First-principles data

K3Sb2(110) (C2/c, no. 15), 19.3 Å thick film
functional: GGA-PBEsol
density of states N(E) averaged over approximately EF ± 0.2 eV: 0.487 states/eV per atom

WSb2S(110) (C2/m, no. 12), 6.3 Å thick film
functional: N12
density of states N(E) averaged over approximately EF ± 0.2 eV: 0.424 states/eV per atom

TaW(001) (P-1, no. 2), 9.1 Å thick film
functional: GGA-PBEsol
remark: doubtful
density of states N(E) averaged over approximately EF ± 0.2 eV: 0.754 states/eV per atom

Ta10Ge7(11-20) (P-31m, no. 162), 7.7 Å thick film
functional: HSE
density of states N(E) averaged over approximately EF ± 0.2 eV: 0.378 states/eV per atom

Ti2ZnO (Cmcm, no. 63)
functional: GGA-PBEsol
density of states N(E) averaged over approximately EF ± 0.2 eV: 0.720 states/eV per atom
Hill shear modulus: 81.95 GPa
Young's modulus (Voigt–Reuss–Hill average): 210.4 GPa
isotropic Poisson ratio (VRH): 0.284
polycrystalline longitudinal elastic wave velocity vl: 6.728 km/s
isotropic aggregate VS: 3.695 km/s

ZrWSi, (001) surface slab, thickness t ≈ 8 Å (ordered-cell indices), Ta substitution at the outermost Zr sites
functional: GGA-PBEsol
density of states N(E) averaged over approximately EF ± 0.2 eV: 0.638 states/eV per atom

CaNiGa2(001) (Cmcm, no. 63), 17.2 Å thick film
functional: HSE
density of states N(E) averaged over approximately EF ± 0.2 eV: 0.390 states/eV per atom

Hf3RhCo2Al3 (P-62m)
functional: DFT-LDA
density of states N(E) averaged over approximately EF ± 0.2 eV: 0.642 states/eV per atom

ScZrSnC(11-20) (P-6m2, no. 187), 5.0 Å thick film
functional: r²SCAN
density of states N(E) averaged over approximately EF ± 0.2 eV: 0.667 states/eV per atom

CoNiAs(110) (F-43m, no. 216), 7.6 Å thick film
functional: r²SCAN
density of states N(E) averaged over approximately EF ± 0.2 eV: 0.852 states/eV per atom

FeCo4Ni2 (R3m, no. 160)
functional: r²SCAN
density of states N(E) averaged over approximately EF ± 0.2 eV: 0.854 states/eV per atom
spin polarisation in the vicinity of the Fermi level: -68.93 %
largest single-site spin moment (m_max): 2.837 Bohr magnetons

IrCu3(11-20) (R-3m, no. 166), 6.5 Å thick film
functional: GGA-PBEsol
density of states N(E) averaged over approximately EF ± 0.2 eV: 0.804 states/eV per atom

Sc5Pt4Zn (P4/mmm), (110) surface, 9.4 Å film
functional: HSE
density of states N(E) averaged over approximately EF ± 0.2 eV: 0.472 states/eV per atom

Co3Pd, (0001) film, about 8 Å thick
functional: PBEsol+SOC
density of states N(E) averaged over approximately EF ± 0.2 eV: 0.777 states/eV per atom
largest single-site spin moment (m_max): 1.795 Bohr magnetons
largest single-atom μ_orb (magnitude): 0.083 Bohr magnetons

Zr4FeGa(110) (P4/mcc, no. 124), 13.7 Å thick film
functional: GGA-PBEsol
density of states N(E) averaged over approximately EF ± 0.2 eV: 1.109 states/eV per atom

Ca2Ni(010) (Pnma, no. 62), 7.9 Å thick film
functional: GGA-PBEsol
density of states N(E) averaged over approximately EF ± 0.2 eV: 0.844 states/eV per atom

Ir5Rh4 (Immm, no. 71)
functional: r²SCAN
density of states N(E) averaged over approximately EF ± 0.2 eV: 1.019 states/eV per atom

Cu3Al4(11-20) (R-3m, no. 166), 4.2 Å thick film
functional: HSE
remark: doubtful
density of states N(E) averaged over approximately EF ± 0.2 eV: 0.442 states/eV per atom

TaPtS2Se2 (Cm, no. 8)
functional: HSE12s
density of states N(E) averaged over approximately EF ± 0.2 eV: 0.482 states/eV per atom

Sc2Ni6B(111) (Fm-3m, no. 225), 17.3 Å thick film
functional: GGA-PBEsol
density of states N(E) averaged over approximately EF ± 0.2 eV: 0.486 states/eV per atom

CuAl4(10-11) (R-3m, no. 166), 9.7 Å thick film
functional: HISS
density of states N(E) averaged over approximately EF ± 0.2 eV: 0.238 states/eV per atom

Hf2PtAu(100) (P21/m, no. 11), 10.2 Å thick film
functional: HSE
remark: doubtful
density of states N(E) averaged over approximately EF ± 0.2 eV: 0.466 states/eV per atom

NiBi(100) (Cmcm, no. 63), 5.5 Å thick film
functional: r²SCAN
remark: doubtful
density of states N(E) averaged over approximately EF ± 0.2 eV: 0.496 states/eV per atom

PtIn5(110) (I4/mcm, no. 140), 7.0 Å thick film
functional: HISS
density of states N(E) averaged over approximately EF ± 0.2 eV: 0.333 states/eV per atom